Calculated properties

Q: What does RPBE on PBEsol geometries give for substitutional Cu (Rh site) at the 1/2⟨110⟩ dislocation of 60° character in cubic Rh (space group Fm3̄m) (Burgers vector b = 1/2⟨110⟩, ξ = ⟨110⟩, glide on (111), linear defect density of 1 per 8.0 Å) (remark: the same calculation in r2SCAN missed its lab check in other metals)?
A: The binding energy to the dislocation (positive if they attract) is 0.31 eV.

Task: estimate the r²SCAN result for V_Si at a 30° Shockley partial in cubic Si (space group Fd3̄m) (Burgers vector 1/6⟨112⟩, line along ⟨110⟩, glide plane (111), core structure: glide set, with its core atoms paired along the line, one defect per 15.4 Å of line) (remark: this method missed its lab check).
Answer: binding energy to the dislocation (positive if they attract, charge 0) 1.72 eV and binding energy to the dislocation (positive if they attract, charge -1) 1.54 eV

Task: estimate the PBEsol result for fluorine interstitial at a 71° mixed dislocation with Burgers vector b = 1/2⟨111⟩ in cubic Mo (space group Im3̄m) (Burgers vector b = 1/2⟨111⟩, ξ = ⟨111⟩, glide on (110), linear defect density of 1 per 8.1 Å) (remark: the same calculation in r2SCAN missed its lab check in other metals).
Answer: binding energy to the dislocation (positive if they attract) 2.95 eV

Task: estimate the r²SCAN result for substitutional Si on the Ga site at a mixed-type threading dislocation with b = a + c in hexagonal GaN (space group P6₃mc) (Burgers vector b = 1/3⟨11-23⟩, ξ ∥ [0001], glide plane (11̄00), most stable core structure found, defect spacing of 10.4 Å along the dislocation line) (remark: this method missed its lab check in Si; the core shifts or is rebuilt, so it depends on the defects' spacing; may not be converged with the cell's size).
Answer: binding energy to the dislocation (positive if they attract, charge +1) 0.96 eV

Q: What does dielectric-dependent r2SCAN hybrid on r2SCAN geometries give for H interstitial at the Si-core 90° basal Shockley partial dislocation in hexagonal SiC (space group P6₃mc) (4H polytype, Burgers vector 1/3⟨1-100⟩, line along ⟨11-20⟩, glide plane (0001), core structure: glide set, with the double-period reconstruction, one defect per 12.3 Å of line) (remark: the same calculation in r2SCAN missed its lab check in Si)?
A: The binding energy to the dislocation (positive if they attract, charge +1) is 1.51 eV.

Q: What does r²SCAN give for Mg_Ga substitutional defect in the Ga core of a 60° full dislocation in cubic GaAs (space group F4̄3m) (Burgers vector 1/2⟨110⟩, line along ⟨110⟩, glide plane (111), core structure: glide set, with a 5/7 ring and a single period, one defect per 16.0 Å of line) (remark: this method missed its lab check in Si; includes the potential of a charged line, which depends on the cell)?
A: The binding energy to the dislocation (positive if they attract, charge -1) is 0.68 eV.

Task: estimate the r2SCAN on PBEsol geometries result for Ti on W's site at the 1/2⟨111⟩ edge dislocation in W (space group Im-3m) (Burgers vector 1/2⟨111⟩, line along ⟨112⟩, glide plane (110), one defect per 7.7 Å of line) (remark: this method missed its lab check).
Answer: binding energy to the dislocation (positive if they attract) 0.35 eV

Q: What does RPBE on PBEsol geometries give for Sn on Ru's site at the prismatic ⟨a⟩ edge dislocation in Ru (space group P63/mmc) (Burgers vector 1/3⟨11-20⟩, line along [0001], glide plane (1-100), one defect per 8.5 Å of line) (remark: the same calculation in r2SCAN missed its lab check in other metals)?
A: The binding energy to the dislocation (positive if they attract) is 1.87 eV.

Task: estimate the PBEsol result for V solute substituting for Cu at the edge dislocation with Burgers vector 1/2⟨110⟩ in cubic Cu (space group Fm3̄m) (Burgers vector b = 1/2⟨110⟩, ξ = ⟨112⟩, glide on (111), linear defect density of 1 per 8.7 Å) (remark: the same calculation in r2SCAN missed its lab check).
Answer: binding energy to the dislocation (positive if they attract) 0.10 eV

Task: estimate the r²SCAN result for Si_Ge at the 30° Shockley partial in cubic Ge (space group Fd3̄m) (Burgers vector 1/6⟨112⟩, line along ⟨110⟩, glide plane (111), core structure: glide set, with its core atoms paired along the line, one defect per 16.1 Å of line) (remark: this method missed its lab check in Si).
Answer: binding energy to the dislocation (positive if they attract, Fermi level 0.09 eV above the valence band) 0.05 eV and binding energy to the dislocation (positive if they attract, Fermi level 0.23 eV above the valence band) 0.05 eV

Q: What does PBEsol give for Y_Al at the 1/2⟨110⟩ edge dislocation in cubic Al (space group Fm3̄m) (Burgers vector b = 1/2⟨110⟩, ξ = ⟨112⟩, glide on (111), linear defect density of 1 per 9.8 Å) (remark: the same calculation in r2SCAN missed its lab check)?
A: The binding energy to the dislocation (positive if they attract) is 0.83 eV.

Task: estimate the PBEsol result for substitutional Co (Ir site) at the 1/2⟨110⟩ dislocation of 60° character in cubic Ir (space group Fm3̄m) (Burgers vector b = 1/2⟨110⟩, ξ = ⟨110⟩, glide on (111), linear defect density of 1 per 8.1 Å) (remark: the same calculation in r2SCAN missed its lab check in other metals).
Answer: binding energy to the dislocation (positive if they attract) 0.52 eV